Simulation summary

| Formula | Space group | Method | Remark | Bulk modulus B [GPa] |
|---|---|---|---|---|
| Fe4Co5 | I4/mmm | PBEsol | - | 208 |
| BaIn2AgZn | No. 107 | PBEsol | - | 50 |
| Ti4C2GeCd | P-6m2 | PBEsol | - | 145 |
| Ga4SnBi2Se | No. 121 | SevenNet-l3i5+D3(BJ) (machine-learned potential) | - | 43 |
| Ca2Mg3Pd | R-3m | PBEsol | - | 42 |
| NbIrRhPt | No. 47 | PBEsol | - | 305 |
| ScCdGa | No. 187 | HSE06 | - | 78 |
| HfTi2Zn | No. 123 | PET-MAD-S 1.6 (machine-learned potential) | doubtful: it relaxed to a cell whose proportions differ from the given one's by over 8% | 99 |
| TiMnIrNi | No. 47 | MACE-MPA-0 (machine-learned potential) | not the ground state | 187 |
| BaTa2O6 | No. 162 | PET-OMAD-S (machine-learned potential) | - | 96 |
| NbMo2W | No. 40 | PBEsol | - | 260 |
| ZnHfO3 | No. 148 | PET-MAD-S 1.6 (machine-learned potential) | - | 174 |